With r²SCAN+rVV10, we obtain for Mn2CoB2 [P4/mbm] a bulk modulus B of 230 GPa.
With DFT-r2SCAN, we obtain for the Ta-V compound Ta6V7 [R-3m, No. 166] a bulk modulus B of 208 GPa.
With DFT-r2SCAN, we obtain for La2O4 [C2/m, No. 12] a cell volume per atom of 15.5 Å^3/atom.
With DFT-r2SCAN, we obtain for Pd at infinite dilution in tetragonal elemental tantalum [P4_2/mnm, No. 136] a heat of solution of palladium on the tantalum sublattice of -0.81 eV, a Ta-site substitutional solution enthalpy of Pd at solute saturation of -0.02 eV and a change in supercell volume on replacing one tantalum atom with palladium of -5.0 Å3.
Calculations on the (110) facet of Hf-Mo-Tl compound Hf2MoTl [Fm-3m, No. 225] with RPBE yield a N adsorption energy (RPBE) of -2.15 eV.
Calculations on Sr26PbO27 (strontium lead oxide) [Fm-3m, No. 225] with r²SCAN0 yield a cell volume per atom of 17.0 Å^3/atom.
With the study of doping limits (r²SCAN, against HSE06's band edges), we obtain for BiGaO3 [Pcca] a p-type doping limit relative to the valence band maximum of 1.10 eV.
With DFT-r2SCAN, we obtain for YTaP2O12Se [Cc, No. 9] a shear elastic modulus of 26 GPa and a Young's modulus of elasticity of 69 GPa.
With DFT-r2SCAN, we obtain for La3P2Se [P-3m1] a formation energy from the elements of -2.04 eV atom⁻¹.
With DFT-r2SCAN, we obtain for CaZr4O9 (calcium zirconium oxide) [C2/m, No. 12] a volumetric mass density of 5.24 g/cc, a ΔE vs. competing phases of 102 meV/atom and an energy of cohesion of 7.19 eV atom⁻¹.
Calculations on xenotime YPO4 [I41/amd] with DFT-HSE06 yield an ion-clamped dielectric constant of 3.01, a lowest zone-center optical phonon frequency of 125 1/cm and a highest phonon frequency at Γ with the non-analytical term correction of 1202 1/cm.
With r²SCAN+rVV10, we obtain for Rb2PtTe2 (rubidium platinum telluride) [Immm, No. 71] a Wulff shape elongation of 1.58, a degree of flatness of the equilibrium particle shape of 1.33, an area fraction of the dominant facet family in the Wulff shape of 59 %, an area-averaged γ of the equilibrium crystal shape (ECS) of 0.37 J/m², an E_f of a 5 nm nanoparticle of -0.828 eV atom⁻¹ and an equilibrium morphology sphericity of 0.848.